Simulation summary

| crystal | space group | case | method | minimum Ar-Mo distance [Å] | distance from Ar to the nearest ideal Si lattice site (vacant) [Å] |
|---|---|---|---|---|---|
| Mo3Si | Pm-3n, No. 223 | Ar trapped at a vacancy of Si, Ar next to 12 Mo | DFT (r2SCAN) | 2.73 | 0.10 |